DFT results

Q: What does r2SCAN give for Au4GeP10 in R3m?
A: The second-order elastic constant C11 is 161 GPa, the second-order elastic constant C12 is 68.7 GPa, the second-order elastic constant C13 is 45.7 GPa, the second-order elastic constant C33 is 187 GPa, the second-order elastic constant C44 is 42.2 GPa and the second-order elastic constant C14 is 14.8 GPa.